{"compound": "Al3CuO6", "space_group": "P-1, #2", "method": "r2SCAN", "largest atomic moment [μB]": 1.03, "magnetisation [T]": 0.00, "lead of parallel spins over the best other order [meV per magnetic atom]": -3}
{"compound": "Co18Ni14IrCu11", "space_group": "R3m", "method": "r2SCAN", "remark": "the magnetic order is undecided", "largest atomic moment [μB]": 2.01, "magnetisation [T]": 1.04, "size of the spin polarisation at Fermi level [%]": 56, "lead of parallel spins over the best other order [meV per magnetic atom]": 0.0}
{"compound": "Al19Cu6Se32", "space_group": "P-42m, #111", "method": "r2SCAN", "remark": "the magnetic order is undecided", "largest atomic moment [μB]": 0.09, "magnetisation [T]": 0.01, "size of the spin polarisation at Fermi level [%]": 58}
{"compound": "Fe3Pd", "space_group": "P4/mmm, #123", "method": "r2SCAN", "largest atomic moment [μB]": 3.16, "magnetisation [T]": 2.07, "size of the spin polarisation at Fermi level [%]": 64, "lead of parallel spins over the best other order [meV per magnetic atom]": 6}
{"compound": "Ni5O19Sr10", "space_group": "Immm, #71", "method": "r2SCAN", "remark": "the magnetic order is undecided", "largest atomic moment [μB]": 0.74, "magnetisation [T]": 0.07, "size of the spin polarisation at Fermi level [%]": 72, "lead of parallel spins over the best other order [meV per magnetic atom]": 0.0}
{"compound": "Cr7Ga2Te16", "space_group": "R-3m, #166", "method": "r²SCAN+rVV10", "largest atomic moment [μB]": 3.25, "magnetisation [T]": 0.00, "size of the spin polarisation at Fermi level [%]": 0.00, "lead of parallel spins over the best other order [meV per magnetic atom]": -13.6}
{"compound": "Ba16Cu7LaO48TaTe7", "space_group": "P2/m, #10", "method": "r²SCAN+U", "remark": "the magnetic order is undecided", "largest atomic moment [μB]": 0.72, "magnetisation [T]": 0.01, "lead of parallel spins over the best other order [meV per magnetic atom]": -12}
{"compound": "Al11Mn4", "space_group": "P-1, #2", "method": "r2SCAN", "largest atomic moment [μB]": 2.62, "magnetisation [T]": 0.12, "size of the spin polarisation at Fermi level [%]": 9}
{"compound": "Sn4Ti5", "space_group": "P63/mcm, #193", "method": "r2SCAN", "remark": "the magnetic order is undecided", "largest atomic moment [μB]": 0.50, "magnetisation [T]": 0.06, "size of the spin polarisation at Fermi level [%]": 15, "lead of parallel spins over the best other order [meV per magnetic atom]": 0.0}
{"compound": "Mn4AlB5", "space_group": "Pmmm", "method": "r2SCAN", "largest atomic moment [μB]": 2.27, "magnetisation [T]": 0.00, "size of the spin polarisation at Fermi level [%]": 0.00, "lead of parallel spins over the best other order [meV per magnetic atom]": -114}
{"compound": "O2Tl", "space_group": "I4/mmm, #139", "method": "r2SCAN", "largest atomic moment [μB]": 0.55, "size of the spin polarisation at Fermi level [%]": 0.00}
{"compound": "Ca6Co4Li2Mg2MnO32Si8Y", "space_group": "P1, #1", "method": "r2SCAN", "remark": "the magnetic order is undecided", "largest atomic moment [μB]": 3.44, "magnetisation [T]": 0.00, "lead of parallel spins over the best other order [meV per magnetic atom]": -3.1}